- lanthanum bismuth oxide (La$_2$Bi$_4$O$_9$) [C2]: DFT-r2SCAN b-axis electron effective mass 0.81 m0, electron effective mass m$_e$* along the c direction 1.1 m0, m$_e$* (⊥ bc) 30 m0
- calcium bismuth oxide (CaBiO$_3$) [Pnma]: DFT-r2SCAN imaginary dielectric function ε$_2$ (interband only) at 3 eV 1.3, imaginary dielectric function ε$_2$ (interband only) at 5 eV 2.9
- cesium potassium bromide (Cs$_4$KBr$_5$) [I4/mmm]: DFT-HSE06 calculated minimum direct band gap 5.46 eV, bandgap calculated with spin–orbit coupling (SOC) 5.29 eV, calculated minimum direct band gap with spin-orbit coupling 5.29 eV
- cesium dysprosium hafnium sulfide (Cs$_2$Dy$_2$HfS$_6$) [C2/m]: r2SCAN+rVV10 E$_f$ -2.10 eV/atom